| Formula | Symmetry | Case | Method | Remark | Isotropic ¹⁷⁷Hf hyperfine coupling a [MHz] | Axial ¹⁷⁷Hf hyperfine coupling b (A∥ = a + 2b) [MHz] |
|---|---|---|---|---|---|---|
| monoclinic hafnium oxide | - | F–La defect pair (F_{O}–La_{Hf}), charge -1, spin 1/2, on the O site with 3 Hf at a mean 2.08 Å, about C1 symmetry, nucleus: Hf with 7 O at 2.05 to 2.23 Å, 3.36 Å from the atom with the most spin | HSE06 | hardly checked against measurements for such a metal; this charge is never the stable one; the orbital term is left out, and may be large; the isotropic part lacks core polarization | 18.0 | -0.90 |
| ordered Hf0.5Zr0.5O2 | Pc, no. 7 | Ag dopant on a Hf site, polar orthorhombic phase, Hf and Zr in alternate (001) planes, charge -2, spin 1/2, about C1 symmetry, nucleus: Hf with 7 O at 2.05 to 2.26 Å, 3.7 Å from the atom with the most spin | PBEsol on HSE06 geometries | hardly checked against measurements for such a metal; the isotropic part lacks core polarization | 3.37 | 0.98 |
| alpha-quartz silica | P3_221, no. 154 | Hf–Sn defect pair (Hf_{Si}–Sn_{Si}), charge +1, spin 1/2, about C1 symmetry, nucleus: Hf with 6 O at 1.89 to 2.76 Å, part of the defect, 2.28 Å from the atom with the most spin | PBEsol on HSE06 geometries | the isotropic part lacks core polarization | -22.2 | -0.22 |
| tetragonal hafnium silicate | I4_1/amd, no. 141 | P–vacancy defect pair (P_{Si}–V_{Si}), charge 0, spin 1/2, about C1 symmetry, nucleus: Hf with 8 O at 1.94 to 2.39 Å, 4.29 Å from the atom with the most spin | DD-PBE0 on HSE06 geometries | the isotropic part lacks core polarization | 5.99 | 0.58 |